First-principles data

r2SCAN run on amorphous InGaZnO4 quenched at 3 K/ps, In atom (bonded to 6 O; 3.72 Å from the defect) at an O vacancy holding one H (charge +1; as H on metal; the missing O was bonded to 2 In and 1 Ga; nearest metals Ga at 1.9 Å, In at 2.0 Å, In at 2.4 Å, Ga at 3.3 Å and Zn at 3.4 Å) (remark: not checked against measurements; a learned potential made the glass; without the cell's charged background, about 0.2 eV higher per unit of positive charge; with the core hole its sign may differ) finished: initial-state chemical shift of the In 1s binding energy from its mean in the defect-free film = 0.07 eV, defect-induced initial-state shift in the In 1s binding energy of the same atom = 0.06 eV